DFT results

According to r2SCAN+rVV10, 4L WSe2 with the stacking sequence AbA-CaC-AcA-CaC (stacking notation starts at the bottom, capitals mark anions) (remark: not checked against measurements) has an interlayer binding energy per interface of 22.25 meV/Å^2, an electrostatic potential offset between vacuum plateaus (top minus bottom) of 48.8 mV and a 2D sheet polarization normal to the plane (positive toward the top) of 0.432 pC/m.

According to DD-r2SCAN, S on the O site in monoclinic HfO2 (O site in a shell of 3 Hf, mean radius 2.08 Å, charge states +6 and +5 with net moments of 0 μB and 1 μB respectively, the +5 state being metastable) (remark: it has rearranged away from the named sites; the same atoms are lower as another defect; one charge is never the lowest (negative U); an unsure charge correction; the carrier changes its orbital on the way; such barriers missed their lab check, and real ones can be far lower) has a ΔE_b for e⁻ capture (Marcus), initial charge state +6 of 0.12 eV.

According to RPBE//PBE0-D3(BJ), the gas-phase reaction Al(CH3)F2 → AlF + CH3F (remark: the same calculation in ωB97M-V missed its lab check on main-group barriers) has a transition-state enthalpy relative to reactants at 298 K, one step of 385.2 kJ/mol.

At the rev-vdW-DF2//r2SCAN+rVV10 level, the reaction O(surface) + 2 HCl(g) → 2 Cl(surface) + H2O(g) on (0001) face of α-quartz (SiO2), originally adsorbate-free and capped by Si-O-Si bridges, with 2.8 × 10¹⁴ O atoms/cm² each replaced by 2 Cl (simulation cell with a 1.44 nm² cross-section parallel to the surface) (remark: not checked against measurements; a rebuilt layer, which a real surface needn't reach) shows a mean differential reaction energy over the range from zero to this coverage of 0.14 eV and a mean reaction energy between 1.4 nm⁻² and this coverage of 0.14 eV.

According to DFT-r2SCAN, an ordered alloy with In on 1 of 8 Al sites in AlN (P63mc) (wurtzite structure, neutral Al7InN8 cell of symmetry P3m1, in shear on (10-10) along [-12-10], other stresses relaxed) has a τ_true at shear strain γ = 21% of 17.8 GPa, a τ_true at shear strain γ = 22.3% of 17.9 GPa, a τ_true at shear strain γ = 24.5% of 17.6 GPa and a τ_true at shear strain γ = 28% of 14.6 GPa.

At the ωB97X-D3(BJ) level, gaseous HfCl3(OAc) (name: (acetato)trichlorohafnium) shows a zero point energy (ZPE) of 1.506 eV.

At the HSE06 on r2SCAN+rVV10 geometries level, tetragonal P42/nmc HfO2 co-doped with Al on 6.25% of cation sites and F on 3.12% of anion sites (fully relaxed, single Hf30Al2O62F2 SQS) (remark: not checked against measurements) shows a theoretical band gap (counting any defect levels) of 6.2 eV.

According to optB88-vdW//rev-vdW-DF2, Rh(C2H4)(a) → Rh(a) + C2H4(a) on the (111) face of rhodium (remark: this method puts whole depositions too far uphill) has an energy of reaction with all species adsorbed separately of 0.35 eV.

According to transition-state theory on rev-vdW-DF2//r2SCAN+rVV10, the reaction SiHCl3(g) → SiCl3* + H* (dissociative adsorption) at the two atoms of one dimer (bare Ge and bare Ge) on otherwise H-passivated Si(001)-2×1 surface (cell cross-section 2.36 nm² parallel to the surface) (remark: r2SCAN+rVV10 missed its lab check on barriers) has a log10 of the rate constant in s⁻¹ from the adsorbed state at 800 °C of 9.3 and a log10 of the rate constant in s⁻¹ from the adsorbed state at 1000 °C of 9.7.

According to r2SCAN+rVV10, lone Fe adatom on a suspended h-BN sheet, one layer thick, with one SW defect (as adsorbed, bottom-side approach) (remark: this method missed its lab check; the atom heals the defect) has a height above the mid-plane of the sheet of -1.87 angstrom.

According to HSE06 on r2SCAN geometries, a Zn atom (neighbours O at 1.95, 1.96, 1.97 and 2.08 Å; nearest metal Ga at 3.09 Å; 4.89 Å from the defect) at an O vacancy (charge +1; the missing O was bonded to 1 Ga and 3 Zn; nearest metals Ga at 1.8 Å, Zn at 2.1 Å, Zn at 2.7 Å, Ga at 2.8 Å and Zn at 3.1 Å) in a-GaZnO (Ga:Zn = 1:1) (remark: not checked against measurements; a learned potential made the glass; the isotropic part lacks core polarization; this form is never the stable one in HSE06) has a contact hyperfine coupling to the Zn-67 nucleus of 11.0 MHz, a ⁶⁷Zn hyperfine principal value (smallest in magnitude) of 10.2 MHz, a principal ⁶⁷Zn HFCC (middle in magnitude) of 10.4 MHz and a principal ⁶⁷Zn hyperfine coupling constant of largest magnitude of 12.4 MHz.

At the binary-encounter-Bethe (BEB) theory on Hartree-Fock orbitals with an ωB97M-V threshold level, gaseous TiH3(SH) (name: trihydrido(sulfanyl)titanium) (remark: not checked against measurements; Hartree-Fock's electronic state may differ from DFT's) shows a total EI cross section (100 eV) of 8.20 Å², a total EI cross section (200 eV) of 6.32 Å², a total EI cross section (500 eV) of 3.64 Å² and a total EI cross section (1000 eV) of 2.19 Å².

At the transition-state theory on ωB97M-V//r2SCAN+rVV10 level, the reaction Mo(MeCp)(CO)2(NO) → Mo(MeCp)(CO)(NO)* + CO (Mo(MeCp)(CO)2(NO) = dicarbonyl(methylcyclopentadienyl)(nitrosyl)molybdenum) at a full inhibitor layer of acetic acid (bound by AcOH + NH2* → C2H3O2* + NH3; 4.3 per nm²) on amorphous Si3N4 surface with 4.3 NH2 nm⁻² and 4.3 NH nm⁻² (1.16 nm² slab cell, gas phase at 10 Pa) (remark: not checked against measurements; an unconfirmed saddle; its edge-sharing tetrahedra may be unusually reactive; one patch of a glass that a learned potential made; the slab has a lower form; with estimated vibrations) shows a log10 of the net turnover frequency in s⁻¹ at 150 °C, neglecting competing reactions of -19.9, a log10 of the net turnover frequency in s⁻¹ at 250 °C, neglecting competing reactions of -16.4 and a log10 of the net turnover frequency in s⁻¹ at 350 °C, neglecting competing reactions of -14.0.

According to RPBE ΔSCF on r2SCAN+rVV10 geometries, an I atom (bonded to Co and Si of the surface) of reacted HI (split into I (on Co and Si) and H (on Co)) on CoSi2(111) (bare, Si-Co-Si termination) (surface coverage 0.91 nm⁻²) (remark: not checked against measurements; other products may be lower) has an I 3d5/2 BE shift (after adding the work function of the surface without adsorbates, reference: I attached to H in HI vapor) of -3.11 eV.

At the transition-state theory on rev-vdW-DF2//r2SCAN+rVV10 level, the reaction [C4H9S]* + MoO2Cl2 → Cl* + [C4H9S]MoO2Cl at a full inhibitor layer of butanethiol (bound by BuSH + OH* → C4H9S* + H2O; 5.2 per nm²) on non-crystalline InGaZnO4 with 6.9 surface OH groups per square nanometer (1.16 nm² slab cell, gas phase at 10 Pa) (remark: not checked against measurements; from a constrained structure, not a true saddle; one patch of a glass that a learned potential made; the slab has a lower form; the top may be a constrained point on the way into the layer; with estimated vibrations) shows a log10 of the net turnover frequency in s⁻¹ at 250 °C, neglecting competing reactions of -2.8, a log10 of the net turnover frequency in s⁻¹ at 400 °C, neglecting competing reactions of -2.3 and a log10 of the net turnover frequency in s⁻¹ at 550 °C, neglecting competing reactions of -1.9.

According to DFT (LDA), O-deficient, Ca-doped monoclinic HfO2 (P21/c), 3.12% of cation sites holding Ca and 1.56% of O sites empty for charge neutrality (fully relaxed, single Hf31CaO63 SQS) (remark: not checked against measurements) has a theoretical band gap (counting any defect levels) of 3.8 eV.